{"formula": "the aqueous cleavage of the Ti-O bond of Ti(OH)3-OSi(OH)3 (a cluster model of a silicate of Ti) by HF with H3O⁺", "case": "3 further explicit waters, etchant at 1 mol/L, its parts already together, a path on which the metal first binds the new group", "xc": "ωB97M-V/C-PCM//B3LYP-D4", "remark": "this method missed its lab check; the metal has fewer neighbors than in many solids, so may react far more easily than its film; the metal may hold too few waters; ωB97M-V's barriers on metals are below measured ones; forms with a further bridge, which can be much lower, were left out", "Gibbs energy of activation at 25 °C taken as the largest increase from the reactants or any preceding minimum [kJ mol⁻¹]": 35.9, "log10 of the Eyring rate constant per bond (s⁻¹) at 25 °C and 1 M preassociated etchant": 6.5}
{"formula": "polar orthorhombic (Pca21) HfO2 with Ba on 6.25% of the cation sites and compensating vacancies on 3.12% of the O sites", "case": "stress-free, one quasi-random Hf30Ba2O62 cell", "xc": "r2SCAN+rVV10", "remark": "not checked against measurements", "bulk modulus K (VRH) [GPa]": 193, "shear modulus (Voigt–Reuss–Hill average) [GPa]": 103}